Calculated properties

Calculations on C_Al at an a-type edge threading dislocation in AlN [P6₃mc, #186] (Burgers vector 1/3⟨11-20⟩, line along [0001], glide plane (1-100), core structure: 4 ring, one defect per 10.0 Å of line) with r²SCAN yield a nearest-neighbor distance of C in bulk, q = +1 of 1.57 Å and a net charge on the carbon atom from Löwdin population analysis, for the bulk defect with total charge +1 of 0.46 e.
Calculations on C substituting for As at the As core of a 90° Shockley partial in BAs [F4̄3m, #216] (Burgers vector 1/6⟨112⟩, line along ⟨110⟩, glide plane (111), core structure: glide set, with the double-period reconstruction, one defect per 13.5 Å of line) with r²SCAN yield a nearest-neighbor distance of C at the dislocation core, charge state -1 of 1.66 Å, a Löwdin charge on C at the dislocation core in charge state -1 of -0.32 e, a separation between the most favourable binding site and the centre of the dislocation core in charge state -1 of 4.0 Å and a ΔV/V (Voronoi) of its most favorable site in the clean core (q = -1) of -6.0 %.
With r²SCAN, we obtain for C on Sb's site at the Sb core of the 30° Shockley partial in AlSb [F-43m] (Burgers vector 1/6⟨112⟩, line along ⟨110⟩, glide plane (111), core structure: glide set, with its core atoms paired along the line, one defect per 17.5 Å of line) a nearest-neighbor distance of C in bulk, q = -1 of 2.04 Å and a net charge on the carbon atom from Löwdin population analysis, for the bulk defect with total charge -1 of -1.01 e.